First-principles data

Within scalar-relativistic CCSD(T), a pair of neutral Na and Pd atoms in vacuum (most stable electronic state found, E = 0 for the dissociated atoms) (remark: not checked against measurements; less sure, as one determinant describes the pair poorly) is found to have an interaction energy (0.7 Å apart) of 331.5 eV.

Within scalar-relativistic r²SCAN, a pair of neutral Li and Mn atoms in vacuum (most stable electronic state found, E = 0 for the dissociated atoms) (remark: not checked against measurements) is found to have an interaction energy (1.3 Å apart) of 5.605 eV, an interaction energy (1.4 Å apart) of 4.078 eV, an interaction energy (1.5 Å apart) of 2.971 eV, an interaction energy (1.6 Å apart) of 2.127 eV, an interaction energy (1.8 Å apart) of 0.961 eV and an interaction energy (2 Å apart) of 0.279 eV.